When Nb on Zr's site in CuInZrSe3 (Cmcm) (in the growth that favours it most) is calculated with r2SCAN with HSE06 band edges, the formation energy with Fermi level at valence band top (charge +1) is 0.45 eV, the formation energy with Fermi level at valence band top (charge 0) is 0.70 eV and the formation energy with Fermi level at valence band top (charge -1) is 1.39 eV.
We ran r2SCAN+rVV10 with HSE06 band edges on a Zn monovacancy in Cu2ZnGeTe3S (Cm, no. 8) (at the chemical potential limit most favorable to the defect) and found that its formation energy with Fermi level at valence band top (charge 0) is 0.71 eV, its formation energy with Fermi level at valence band top (charge -1) is 0.76 eV and its formation energy with Fermi level at valence band top (charge -2) is 0.94 eV.
When O on Se's site in Te2Se (P63mc) (in the growth that favours it most) is calculated with r2SCAN+rVV10 with HSE06 band edges, the formation energy with Fermi level at valence band top (charge +2) is 1.09 eV, the formation energy with Fermi level at valence band top (charge +1) is 1.85 eV, the formation energy with Fermi level at valence band top (charge 0) is 0.87 eV, the formation energy with Fermi level at valence band top (charge -1) is 1.66 eV and the formation energy with Fermi level at valence band top (charge -2) is 2.51 eV.
When a Te monovacancy in Cu10Te4S13 (Cm, no. 8) (2a site (0.7, 0, 0.47), most favorable growth conditions for the defect) is calculated with r2SCAN with HSE06 band edges (remark: further charges may be stable), the formation energy with Fermi level at valence band top (charge -4) is 6.46 eV.